formula & symmetry & functional & remark & E$_{f}$ [eV per atom] \\
\hline
Bi₄AlIn₃ & P3m1 & PW91 & doubtful: it includes the strain energy of another functional's geometry & 0.04 \\
cubic Sn-Bi compound SnBi & Pm$\bar{3}$m, No. 221 & GGA-PBEsol & doubtful: it includes the strain energy of another functional's geometry & 0.07 \\
tetragonal zirconium molybdenum selenide (ZrMoSe$_{8}$) & P422, No. 89 & SevenNet-l3i5 (machine-learned potential) & - & -0.52 \\
orthorhombic Ti-Al compound Ti$_{3}$Al$_{5}$ & Pmmm, No. 47 & GGA-PBEsol & - & -0.42 \\
trigonal tantalum niobium phosphide (TaNbP$_{2}$) & P3m1, No. 156 & GGA-PBEsol & - & -0.14 \\
rhombohedral CdB$_{2}$TiO$_{6}$ & R$\bar{3}$, No. 148 & GGA-PBEsol & - & -2.44 \\
trigonal CSi$_{11}$ & P3m1, No. 156 & r²SCAN+SOC & - & 0.16 \\
rhombohedral Sn$_{3}$TeSe$_{3}$S$_{2}$ & R3, No. 146 & PET-OMAD-S (machine-learned potential) & - & -0.32 \\
tetragonal cadmium mercury tin telluride (CdHgSnTe$_{4}$) & I$\bar{4}$, No. 82 & GGA-PBEsol & - & -0.18 \\
TaPbSe2 & P-6m2 & DFT-LDA & doubtful: it includes the strain energy of another functional's geometry & -0.69 \\
TaW & I41/amd & GGA-PBEsol & doubtful: it includes the strain energy of another functional's geometry & -0.04 \\
trigonal titanium orthosilicate (TiSiO$_{4}$) & P$\bar{3}$m1, No. 164 & SCAN & doubtful: it includes the strain energy of another functional's geometry & -3.08 \\
Hf3N2S3 & P-62m & GGA-PBE & doubtful: it includes the strain energy of another functional's geometry & -0.75 \\
trigonal Sn$_{2}$SbAuTe$_{5}$ & P3m1, No. 156 & GGA-PBE & - & -0.13 \\
trigonal hafnium niobium aluminum carbide (HfNb$_{3}$Al$_{2}$C$_{2}$) & P3m1, No. 156 & GGA-PBEsol & doubtful: it includes the strain energy of another functional's geometry & -0.63 \\
hexagonal Rh-Pt-Cu compound RhPtCu$_{6}$ & P$\bar{6}$m2, No. 187 & GGA-PBE & - & -0.03 \\
trigonal K-Na-Au compound K$_{3}$NaAu$_{8}$ & P3m1, No. 156 & PET-OMat-S (machine-learned potential) & - & -0.34 \\
tetragonal lanthanum ruthenium silicide (LaRu$_{2}$Si$_{2}$) & I4/mmm, No. 139 & PET-OMat-S (machine-learned potential) & - & -0.87 \\
hexagonal magnesium tin sulfide (MgSnS$_{2}$) & P$\bar{6}$m2, No. 187 & DFT-LDA & - & -0.65 \\
hexagonal titanium chromium aluminum nitride (Ti$_{2}$Cr$_{2}$AlN$_{3}$) & P6$_{3}$mc, No. 186 & GGA-PBE & - & -0.93 \\
TiTaNbRu3 & Pmm2 & r2SCAN meta-GGA & - & -0.48 \\
trigonal hafnium zirconium nitride (Hf$_{5}$ZrN$_{6}$) & P$\bar{3}$m1, No. 164 & PET-OMat-S (machine-learned potential) & - & -1.81 \\
orthorhombic In$_{2}$ClI & Amm2, No. 38 & rev-vdW-DF2 & - & -0.81 \\
monoclinic cobalt gold nickel silicide (CoAuNi$_{2}$Si$_{4}$) & Pm, No. 6 & DFT-LDA & doubtful: it includes the strain energy of another functional's geometry & -0.45 \\